{"formula": "SnSiGeC", "sg": "Imm2", "xc": "PBE", "mean C–neighbor distance (4 nearest neighbors) [angstrom]": 2.015}
{"formula": "Ge2SiCN4O2", "sg": "P1", "xc": "PBEsol", "mean C–neighbor distance (4 nearest neighbors) [angstrom]": 1.460}